According to r²SCAN+rVV10, substitutional Ga on the Zn site (next to 10 Zn) in MgNiZn11 (space group No. 2) (1 in 22) has a N(E) within ~0.4 eV of EF of 0.286 states/eV per atom.
At the LDA level, substitutional Sb on the Sn site (site 2 of 3) in Ge2Sn3 (space group No. 22) (1 in 18) shows a N(E) within ~0.4 eV of EF of 0.183 states/eV per atom.
At the BEEF-vdW level, substitutional Zr on the vanadium site in VTe2 (vanadium ditelluride) (space group No. 164) (1 in 9) shows a N(E) within ~0.4 eV of EF of 0.732 states/eV per atom, a spin polarization P close to the Fermi level of 62.68 %, a net spin magnetic moment per cell of 10.17 Bohr magnetons and a maximum local spin moment of 1.495 Bohr magnetons.
According to PBEsol, a neutral Ta-on-Ir antisite (next to 6 Co, 2 Ir, 2 Ta and 2 Ti) in TiTaIr2Co4 (space group Pmm2) (32-atom cell) has a N(E) within ~0.4 eV of EF of 0.956 states/eV per atom.
According to PBEsol, a neutral Au interstitial in Au5Ag7 (space group Pmm2) (36-atom cell) (remark: doubtful) has a N(E) within ~0.4 eV of EF of 0.258 states/eV per atom.
According to r²SCAN+SOC, substitutional Sb on the Pt site in L12 InPt3 (1 in 24) has a N(E) within ~0.4 eV of EF of 0.432 states/eV per atom.
According to r²SCAN+D3(BJ)-ATM+SOC, I substituting for Te in Pd5Ag2Te (space group I4mm) (1 in 4) has a N(E) within ~0.4 eV of EF of 0.450 states/eV per atom.
According to PBEsol, a neutral Sn monovacancy (site 3 of 3) in AuCu6Sn5 (space group No. 187) (36-atom cell) has a N(E) within ~0.4 eV of EF of 0.373 states/eV per atom.